DFT results

the (100) face of bcc tungsten carrying 3.7 Cl atoms/nm² annealed from a random as-deposited configuration (2-sample average, 161 Å² lateral cell) was studied in r²SCAN + Boltzmann transport (remark: this method missed its lab check; the bare face reconstructs in this cell), where its diffuseness 1 - p of electron scattering (share of drift momentum lost, 0 if specular) equals 0.655 and its added resistivity times thickness per surface of a thick film equals 12.73 μΩ cm nm.

F trapped at a vacancy of Ir in IrAl in Pm-3m (F next to 6 Al) was studied in r²SCAN (remark: the real crystal is probably full of vacancies, unlike this ideal one; rough, from a coarse k-mesh), where its relaxation volume equals -1.8 Å³.

one H2 molecule on free-standing pristine graphene was studied in HSE06-D3(BJ) on r²SCAN+rVV10 geometries (remark: r2SCAN+rVV10 missed its lab check on the few such cases measured), where its adsorption energy (in its physisorption well, negative if bound) equals -0.062 eV.

Within transition-state theory on r²SCAN+rVV10, the reaction Si-O + NH3 → Si-NH2 + H-O of one molecule with one Si-O bond in phosphosilicate glass with one P to eight Si (modelled as Si32P4O74) (at one 1.63 Å bond picked for a low transition state and for a low product, with the attacked Si bonded to 4 O, and the leaving O to 1 P and 1 Si at an angle of 155° to the bond) (remark: not checked against measurements; the glass is a bond-switching model; may be several orders of magnitude too high; a higher saddle may lie on the way; no tunnelling or back reaction) is found to have a log10 of the rate constant in s⁻¹ (once the molecule is beside the bond, 25 °C) of -4.4 and a log10 of the rate per bond in s⁻¹ (in equilibrium with the gas at 1 bar, 25 °C) of -4.4.

Within r²SCAN+rVV10, the HCl/amorphous InGaZnO4 adsorption system with a bare substrate (molecular adsorption, coverage 0.86 nm⁻²) (remark: not checked against measurements; one small patch, and a learned potential made the glass; at best metastable, as a reacted form is lower in r2SCAN+rVV10) is found to have an adsorption energy (negative if bound) of -0.53 eV.

the gas-phase dissociation ZrF2(NMe2) → ZrF(NMe2) + F was studied in PBE0-D3(BJ)//ωB97X-D3(BJ) (remark: not checked against measurements; a ground state's spin is unsure), where its bond dissociation energy at 0 K equals 6.86 eV.

Within DLPNO-CCSD(T)/CBS//B3LYP-D4 plus ωB97M-V/SMD solvation, the aqueous oxidation of the Si-Si bond of SiH3-SiH3 (a cluster model of silicon) by H2SO5 (3 further explicit waters, etchant at 1 mol/L, its parts already together, one-step oxidation) (remark: this method missed its lab check) is found to have a Gibbs energy barrier at 25 °C (largest rise from the reactants or any minimum reached first) of 123.7 kJ/mol and a log10 of the Eyring rate per bond in s⁻¹ (25 °C, 1 mol/L of preassociated etchant) of -8.9.

The initial uptake of bis(ethylcyclopentadienyl)ruthenium after the inhibitor butanal (100 Pa; a layer with a one-molecule gap in each cell wherever it stays) on bare TiN(100) surface relative to an amorphous Si3N4 surface with NH2 and NH densities of 4.3 and 4.3 nm⁻² (10 Pa precursor partial pressure) was studied in transition-state theory on r²SCAN+rVV10 (no better than guessing on published processes) (remark: this method missed its lab check on sticking probabilities; first steps on ideal surfaces, not a film's selectivity; one patch of a glass that a learned potential made; the slab has a lower form; this approach missed its lab check on selectivity; uptake on Si3N4 is rough; uptake on TiN(100) is rough), where its log10 of the uptake rate on TiN(100) over that on Si3N4 (150 °C) equals 0.9, its log10 of the uptake rate on TiN(100) over that on Si3N4 (250 °C) equals 0.8 and its log10 of the uptake rate on TiN(100) over that on Si3N4 (350 °C) equals 0.8.

Within PBEsol on r²SCAN+rVV10 geometries, a Pca2_1 HfO2 (001) slab in vacuum (6 cation layers) (polar c axis, 1 O replaced by N on the positive surface and as many H⁺ adsorbed on the negative surface per 26 Å² cell) (remark: not checked against measurements; rough, as the bare film leaves this phase) is found to have an energy change from the bare film (per pair of charges put on the faces, taking up NH3 and giving off H2O, negative if favorable) of 2.703 eV.

Within optB88-vdW//r²SCAN+rVV10, the reaction HfCp(OMe)3 → Hf(OMe)3* + C5H5* (HfCp(OMe)3 = (cyclopentadienyl)trimethoxohafnium) on clean cobalt (0001) surface (0.84 nm² of surface per supercell) (remark: not checked against measurements) is found to have a reaction energy (from the separated reactants to the adsorbed products, with the surface annealed) of -2.51 eV.

gaseous Si(NMe2)2(OiPr) (name: bis(dimethylamido)(isopropoxo)silicon) was studied in binary-encounter-Bethe (BEB) theory on Hartree-Fock orbitals with an ωB97M-V threshold (remark: not checked against measurements), where its total electron-impact ionization cross section at 50 eV equals 25.5 Å², its total electron-impact ionization cross section at 70 eV equals 27.4 Å², its total electron-impact ionization cross section at 100 eV equals 26.9 Å², its total electron-impact ionization cross section at 200 eV equals 21.5 Å², its total electron-impact ionization cross section at 500 eV equals 12.7 Å² and its total electron-impact ionization cross section at 1000 eV equals 7.69 Å².

Within optB88-vdW//rev-vdW-DF2, dissociation of adsorbed CH3F into CH3* and F* on Si-terminated C54 TiSi2(111) (remark: the same calculation in rev-vdW-DF2 missed its lab check) is found to have an activation barrier from the adsorbed reactant of 0.83 eV and an energy of the transition state relative to the gas-phase reactant of 0.60 eV.

The reaction CH3* + H* → CH4(g) (recombinative desorption) at two neighbouring top atoms (N-CH3 and N-H) on otherwise H-covered GaN(000-1) (H on three top atoms in four, 1.05 nm² cell) was studied in rev-vdW-DF2//r²SCAN+rVV10 (remark: not checked against measurements; its electronic state is in doubt), where its reaction energy (to the adsorbed products, before desorption) equals 3.65 eV and its desorption energy of the gaseous product equals 0.16 eV.

Within ωB97M(2)//PBE0-D3(BJ), the gas-phase reaction Co(EtCp)2 → Co(EtCp) + EtCp (remark: not checked against measurements; far from the other functionals; a ground state's spin is unsure) is found to have a bond dissociation enthalpy at 298 K of 467.6 kJ/mol.

Ga(allyl)(g) + e⁻ → Ga(g) + allyl⁻(g) was studied in ωB97M-V//ωB97X-D3(BJ) (remark: not checked against measurements), where its thermochemical threshold energy at 0 K equals 1.76 eV.

Within r²SCAN+rVV10, Hf0.5Zr0.5O2:Mg (6.25 cat%) in the monoclinic P21/c phase with compensating V_O on 3.12% of sites (on a (001) polar-phase template at +2% epitaxial strain, in its own energetically favored orientation, one Hf15Zr15Mg2O62 quasirandom configuration) (remark: not checked against measurements) is found to have a mean static permittivity (at fixed strain) of 17.7, a static permittivity normal to the film (at fixed strain, with its long axis in the film's plane and its twofold axis in the film's plane) of 19.3, a mean optical permittivity of 4.58, a lowest principal static permittivity (at fixed strain) of 15.5, a middle principal static permittivity (at fixed strain) of 18.3 and a highest principal static permittivity (at fixed strain) of 19.3.